Computed values

Experiment gives ZnTe (cubic, F-43m) an electron affinity of 3.5 eV. According to DFT (PBEsol), the (110) zinc telluride surface (F4̄3m, no. 216) (film 17.2 angstroms in thickness) has an electron affinity of 3.5 eV.

At the DFT (PBE) level, the (11-20) surface of ScCuTe2 (P3m1) (8.5 Å film) shows an electron affinity of 3.9 eV.

According to DFT (PBEsol), the (010) surface of InI (Cmcm) (12.4 Å film) has an electron affinity of 3.2 eV.

At the DFT (PBE) level, the (110) surface of LaOF (F-43m) (10.2 Å film) shows an electron affinity of 1.1 eV.

According to r2SCAN meta-GGA, a two-dimensional structure of CuGaBr₄ (P2/m, no. 10) (1-layer slab) has an electron affinity of 4.7 eV.

According to DFT (PBE), the (11-20) surface of CuInSSe (P3m1) (8.0 Å film) has an electron affinity of 4.7 eV.

According to DFT-LDA, a two-dimensional structure of ordered GaTe₀.₅Se₀.₅ (Cm, no. 8) (1-layer slab) (remark: doubtful) has an electron affinity of 3.9 eV.

According to HSE06@PBE, a sheet of Sn3S2Se4 (Cm) (1 layer) (remark: doubtful) has an electron affinity of 4.9 eV.

According to WC, the (001) ordered Hf₀.₅Ti₀.₅O₂ surface (P2/c, no. 13) (film 10.1 angstroms in thickness) has an electron affinity of 3.7 eV.

According to DFT (PBEsol), a (110) thin film of CuZnO₂ (thickness ≈ 8 Å, indexed as {110} in the underlying tetragonal cell, Mg substituted for the outermost Cu) has an electron affinity of 4.0 eV.

At the RPBE level, the (100) surface of Si3GeSn2 (Imm2) (8.3 Å film, hydrogen-capped) shows an electron affinity of 3.6 eV.

At the DFT (PBEsol) level, the (112̄0) CdHgZn₃S₅ surface (R3m, no. 160) (film 5.9 angstroms in thickness) shows an electron affinity of 4.1 eV.